## ordered In₂.₅Ga₀.₅F₄ [I4̄], p-type transport
r²SCAN with spin–orbit coupling results
Seebeck coefficient α for a doping density of 1e+18/cm³ at 900 K: 847 μV K⁻¹
Seebeck coefficient α for a doping density of 1e+19/cm³ at 900 K: 649 μV K⁻¹
Seebeck coefficient α for a doping density of 1e+20/cm³ at 900 K: 450 μV K⁻¹
Seebeck coefficient α for a doping density of 1e+21/cm³ at 900 K: 252 μV K⁻¹

## NaYGeO₄ [Pnma], conduction-band electrons
HSE06 with spin–orbit coupling results
maximum PF/τ at room temperature: 2.8 ×10¹⁰ W/(m K² s)
maximum PF/τ at 600 K: 7.8 ×10¹⁰ W/(m K² s)
maximum PF/τ at 900 K: 14 ×10¹⁰ W/(m K² s)

## Sr2Ca3Sb4 [P21/c]
HSE06 with spin–orbit coupling results
undoped Seebeck coefficient along the best-conducting direction at room temperature: 155 μV K⁻¹
undoped Seebeck coefficient along the best-conducting direction at 600 K: 51 μV K⁻¹
undoped Seebeck coefficient along the best-conducting direction at 900 K: 4 μV K⁻¹
intrinsic thermopower along the second most conductive direction at room temperature: -649 μV K⁻¹
intrinsic thermopower along the second most conductive direction at 600 K: -474 μV K⁻¹
intrinsic thermopower along the second most conductive direction at 900 K: -388 μV K⁻¹

## SrCuSb (strontium copper antimonide) [P6₃/mmc]
HSE06 with spin–orbit coupling results
intrinsic S at room temperature (DOS scattering model): 359 μV K⁻¹
intrinsic S at T = 600 K (DOS scattering model): 176 μV K⁻¹
intrinsic S at T = 900 K (DOS scattering model): 120 μV K⁻¹